Calculations on an O atom (of a hydroxyl; neighbours In at 2.12 Å (which has 4 O), In at 2.32 Å (5 O), In at 2.60 Å (6 O); H at 0.973 Å; 0.97 Å from the defect) at interstitial H (charge +1; as a hydroxyl; nearest metals In at 2.5 Å, In at 2.7 Å, In at 2.8 Å, Zn at 2.9 Å and Zn at 3.1 Å) in amorphous oxide with a metal composition of In:Ga:Zn = 2:1:3 with r2SCAN with a full core hole (remark: such values missed their lab check; a learned potential made the glass) yield a shift of the onset of the O K-edge absorption (relative to the same atom without the defect) of 2.16 eV and a shift of the centroid of the O K-edge absorption (relative to the same atom without the defect) of 0.88 eV.
Calculations on an O atom (neighbours Zn at 1.89 Å (which has 4 O), In at 2.07 Å (5 O), In at 2.14 Å (5 O), In at 2.34 Å (4 O); 2.79 Å from the defect) at an O vacancy (charge 0; the missing O was bonded to 3 In; nearest metals In at 1.5 Å, In at 1.9 Å, In at 2.7 Å, In at 2.8 Å and Zn at 2.9 Å) in amorphous ternary oxide containing indium and zinc in a mole ratio of 5 to 1 with r2SCAN with a full core hole (remark: such values missed their lab check; a learned potential made the glass) yield a shift of the onset of the O K-edge absorption (relative to the same atom without the defect) of -0.16 eV and a shift of the centroid of the O K-edge absorption (relative to the same atom without the defect) of 0.01 eV.
Calculations on an O atom (neighbours Ga at 1.96 Å (which has 4 O), In at 2.09 Å (5 O), In at 2.17 Å (5 O), Zn at 2.25 Å (5 O); 1.8 Å from the defect) at an O vacancy (charge +2; the missing O was bonded to 2 In and 1 Ga; nearest metals In at 2.0 Å, Ga at 2.1 Å, Ga at 2.5 Å, In at 2.7 Å and Ga at 3.3 Å) in amorphous InGaZnO4 (cooled at 3 K/ps) with LAK with a full core hole on r2SCAN geometries (remark: such values missed their lab check; a learned potential made the glass) yield a shift of the onset of the O K-edge absorption (relative to the same atom without the defect) of 0.41 eV and a shift of the centroid of the O K-edge absorption (relative to the same atom without the defect) of -0.38 eV.
With r2SCAN with half a core hole, we obtain for an O atom (neighbours Ga at 1.78 Å (which has 4 O), Zn at 1.95 Å (5 O), Zn at 1.97 Å (4 O); 3.54 Å from the defect) at an O vacancy (charge 0; the missing O was bonded to 3 Ga and 1 Zn; nearest metals Ga at 1.6 Å, Ga at 1.8 Å, Ga at 2.1 Å, Zn at 2.7 Å and Ga at 3.5 Å) in amorphous ternary oxide containing gallium and zinc in a mole ratio of 5 to 1 (remark: such values missed their lab check; a learned potential made the glass) a shift of the onset of the O K-edge absorption (relative to the same atom without the defect) of -0.08 eV and a shift of the centroid of the O K-edge absorption (relative to the same atom without the defect) of 0.03 eV.
With LAK with a full core hole on r2SCAN geometries, we obtain for an O atom (neighbours Ga at 1.81 Å (which has 4 O), Ga at 1.90 Å (4 O), In at 2.13 Å (6 O); 3.4 Å from the defect) at an O vacancy (charge 0; the missing O was bonded to 1 In and 2 Ga; nearest metals In at 1.5 Å, Ga at 1.9 Å, In at 3.2 Å, Ga at 3.2 Å and Ga at 3.4 Å) in amorphous ternary oxide containing indium and gallium in a mole ratio of 2 to 1 (remark: such values missed their lab check; a learned potential made the glass; includes a lasting rearrangement of the glass) a shift of the onset of the O K-edge absorption (relative to the same atom without the defect) of 0.55 eV and a shift of the centroid of the O K-edge absorption (relative to the same atom without the defect) of -0.09 eV.